First-principles data

| compound | symmetry | system | method | cell volume per atom [Å³ per atom] |
|---|---|---|---|---|
| AlLuY2O6 | R-3 | (10-10) biaxial strain, ε = -2% | SevenNet-l3i5+D3(BJ) (machine-learned potential) | 11.7 |
| GaIr2Sr2Si | P4mm | - | GGA-PBEsol | 22.4 |
| W2CSi | Pmn21 | - | MACE-MPA-0 (machine-learned potential) | 12.8 |
| GaTa4Ge | I422 | - | HSEsol+SOC | 16.4 |